Simulation summary

Q: What does PBEsol give for Si in P6_3/mmc (hexagonal-diamond structure, in shear on (0001) along [2-1-10], other stresses relaxed)?
A: The Cauchy shear stress τ under 21% shear deformation is 7.48 GPa, the Cauchy shear stress τ under 23% shear deformation is 7.59 GPa, the Cauchy shear stress τ under 24.5% shear deformation is 7.52 GPa, the Cauchy shear stress τ under 26.2% shear deformation is 7.32 GPa and the Cauchy shear stress τ under 28% shear deformation is 7.02 GPa.

Task: estimate the r2SCAN+rVV10 on rescaled PBEsol geometries result for the open ledge along [11-2] on the (111) surface terminated by the Ti layer of TiN in Fm-3m (unreconstructed single-layer step, (243) vicinal, 8.9 Å terraces, lowest-energy PBEsol edge termination at midway chemical potentials, least-coordinated atom Ti with 3 neighbours, 1 excess N per period relative to bulk and terraces) (remark: run without spin, though a magnetic state lies lower; such dipoles came out smaller than the few measured ones).
Answer: dipole moment per step-edge period μ_step (positive for a work function decrease) 0.962 D

Q: What does r2SCAN+rVV10//rev-vdW-DF2 give for the reaction CH4* → CH3* + H* on Al-terminated Ni2Al3(10-11) (remark: not checked against measurements)?
A: The energy of reaction with all species adsorbed separately is -0.53 eV.

Task: estimate the transition-state theory on RPBE with PBEsol's prefactor result for a lone O ad-atom on W(211) (remark: the same calculation in r2SCAN+rVV10 missed its lab check on barriers).
Answer: rate constant k_hop(25 °C) per path, second easiest direction 5.1e-17 s⁻¹, rate constant k_hop(100 °C) per path, second easiest direction 3.6e-11 s⁻¹, rate constant k_hop(250 °C) per path, second easiest direction 0.00017 s⁻¹ and rate constant k_hop(400 °C) per path, second easiest direction 0.88 s⁻¹